- TiMo6 (space group C2/m), (100) surface, 8.9 Å film: PBE calculated E_g 0.00 eV
- B1 NbC, (001) face, 11.2 Å thick film: PBE surface energy per unit area 1.42 J m⁻²; vs measured: NbC (Fm-3m): mean surface energy = 2.35 J/m²
- BaSb2O6 (space group P-31m), neutral hydrogen in an interstitial position (H_i), calculated in a cell of 27 atoms: PBEsol max. displacement of host atoms 0.320 Å
- ordered Mo0.5W0.5Se2 (space group P-6m2), arsenic at the selenium position (As_Se) (next to 3 W), 1-in-16 replacement: PBE+D3(BJ) substitution energy E_sub 1.49 eV
- ordered PbSe0.5Te0.5 (space group R-3m): BLYP ΔE_f -0.58 eV per atom
- FeCo4 (space group C2/m), (100) face, 10.7 Å thick film: PBE net spin moment 1.87 μ_B/atom
- HgZn2SeTe2 (space group P3m1): Stillinger-Weber (force field) volume per atom 27.9 Å³/atom
- BN (space group P-6m2), carbon at the nitrogen position (C_N) (site 1 of 2), 1-in-18 replacement: HSE06@PBE (remark: doubtful) total spin moment per cell 1 μ_B